Calculated properties

wurtzite-phase AlN in which 12.5% of the cations are replaced by magnesium and 12.5% by hafnium, with the substituents filling neighboring basal cation layers one by one, stress-free, Al36Mg6Hf6N48 cell; HSE06 on r²SCAN+rVV10 geometries (remark: this method missed its lab check); theoretical band gap (counting any defect levels): 3.4 eV
B/La co-doped rocksalt AlN with 4.17% B and 4.17% La on the cation sites, stress-free, one quasi-random Al44B2La2N48 cell; HSE06 on r²SCAN+rVV10 geometries (remark: this method missed its lab check); theoretical band gap (counting any defect levels): 4.7 eV
16-formula-unit anatase TiO2 cell containing 1 substitutional Pb_Ti and 2 interstitial H_i, lowest arrangement found, stress-free, space group C2; HSE06 on r²SCAN+rVV10 geometries (remark: not checked against measurements); theoretical band gap: 2.7 eV
Sr5Sn4O13 (strontium tin oxide) (space group Cmc21, no. 36); HSE06 on r²SCAN+rVV10 geometries; theoretical band gap: 3.9 eV